When 2H-VSe2 (P63/mmc) (double counting: following, kelvin: 600, wavelength: 633) is calculated with r²SCAN+DMFT at 600 K with a U on the anions, paramagnetic, from the conductivity under 0.5 eV (remark: as a metal, which may be false), the DMFT plasma frequency from the optical conductivity below 0.5 eV is 1.76 eV.
When Ni2GaS3 (Cc) (double counting: fixed, kelvin: 600, wavelength: 633) is calculated with r²SCAN+DMFT at 600 K with no U on the anions and a fixed double counting, paramagnetic, from the conductivity under 0.5 eV, the DMFT plasma frequency from the optical conductivity below 0.5 eV is 3.63 eV.
When AlLa2Ni9 (Cmmm) (double counting: fixed, kelvin: 600, wavelength: 633) is calculated with r²SCAN+DMFT at 600 K with a fixed double counting, paramagnetic, from the conductivity under 0.5 eV, the DMFT plasma frequency from the optical conductivity below 0.5 eV is 4.21 eV.
We ran r²SCAN+DMFT at 600 K with a fixed double counting, paramagnetic, from the conductivity under 0.5 eV on Al4CoFe3 (P4/mmm) (double counting: fixed, kelvin: 600, wavelength: 633) and found that its DMFT plasma frequency from the optical conductivity below 0.5 eV is 3.99 eV.